Computed values

At the r²SCAN+rVV10 level, SrScBi2 [R-3m] shows a Sr 4d partial density of states at the Fermi level per eV per Sr atom of 0.33, a Sc 3d partial density of states at the Fermi level per eV per Sc atom of 0.27, a Bi 6s partial density of states at the Fermi level per eV per Bi atom of 0.008 and a Bi 6p partial density of states at the Fermi level per eV per Bi atom of 0.73.